Calculated properties

DFT-PBE run on B1 cadmium(II) oxide (remark: doubtful) finished: polycrystalline shear modulus in the Voigt-Reuss-Hill approximation = 43.14 GPa, Young's modulus (Voigt–Reuss–Hill average) = 116.2 GPa, c11 = 178.5 GPa, c12 = 99.58 GPa, c44 = 45.77 GPa, ν (Hill average) = 0.346
optB88-vdW run on CdGeBr2Cl4, isolated sheet (remark: doubtful) finished: directionally averaged hole effective mass (harmonic mean) = 5.491 m_e
AM05 run on Na3AgIn2 intermetallic (space group #227), Au-for-Ag substitution, 1/4 substitution (remark: doubtful: it includes the strain energy of another functional's geometry) finished: substitution energy = -0.54 eV
revPBE run on (110) MgAgAs-type PbAuY surface, 9.5 Å thin film (remark: doubtful: it includes the strain energy of another functional's geometry) finished: E_surf = 0.85 J/m2
PET-OMat-S (machine-learned potential) run on VW2N3 (vanadium tungsten nitride) (space group #38), (010)-oriented surface, 7.1 Å thin film finished: E_surf = 2.19 J/m2
DFT-PBE run on HgCu2SiSe4 (space group #82), Bi-for-Si substitution, 1/4 substitution finished: substitution energy = 0.98 eV
DFT (LDA) run on (110) zinc-blende cuprous chloride surface, 11.2 Å thin film (remark: doubtful: it includes the strain energy of another functional's geometry) finished: E_surf = 0.10 J/m2
DFT-PBEsol run on titanium mononitride finished: mean density of states in a window of roughly ±0.4 eV centred on EF = 0.403 states/eV per atom
DFT-PBE run on MnCoPdNi (space group Pmmm) finished: mean density of states in a window of roughly ±0.4 eV centred on EF = 1.150 states/eV per atom, spin polarisation near the Fermi level = -27.52 %, polycrystalline shear modulus in the Voigt-Reuss-Hill approximation = 72.83 GPa, Young's modulus (Voigt–Reuss–Hill average) = 188.3 GPa, largest local spin magnetic moment μ_spin = 3.355 Bohr magnetons
MACE-MPA-0 (machine-learned potential) run on Ga6TeSe2S3, sheet finished: maximum zone-centre phonon frequency ω_max of the modelled cell = 291.7 cm-1
DFT-PBE run on (11-20) layered α-lithium metaaluminate surface, 7.1 Å thin film finished: electron affinity (EA) = 2.39 eV
DFT-PBEsol run on Li2VAlO4 (space group Pmmn), (100) surface, 4.0 Å film finished: electron affinity (EA) = 2.18 eV
DFT (LDA) run on (010) ordered Hf0.5Zr0.5H2 surface (space group #12), 3.5 Å thin film finished: vacuum work function = 3.19 eV
DFT-PBE run on HfNi4As2 (hafnium nickel arsenide), film with its surfaces parallel to the (001) planes, roughly 8 angstroms thick, using the ordered phase's crystallographic axes, outermost nickel atoms replaced by platinum finished: vacuum work function = 4.88 eV
SCAN run on TlNaF2 (thallium sodium fluoride) (space group #166) finished: computed largest energy gap near the Fermi level = 2.829 eV, computed HOMO-LUMO energy gap ΔEHL = 2.829 eV
DFT (LDA) run on 3R-MoSSe (space group #160), isolated sheet, 2-layer finished: computed minimum vertical band gap = 0.992 eV